DFT results

1. InGaZnO4 in the amorphous state, O atom (neighbours Ga at 1.93 Å (which has 4 O), In at 2.16 Å (5 O), In at 2.17 Å (6 O), In at 2.34 Å (6 O); 2.5 Å from the defect) at an O vacancy (charge 0; the missing O was bonded to 3 In and 1 Ga; nearest metals In at 1.8 Å, In at 2.0 Å, In at 2.2 Å, Ga at 2.4 Å and Ga at 3.3 Å): LAK with a full core hole on r2SCAN geometries (remark: such values missed their lab check; a learned potential made the glass) O K-edge absorption onset shift relative to the same atom without the defect -0.44 eV, O K-edge XAS centroid shift vs. the same atom in the defect-free structure -0.18 eV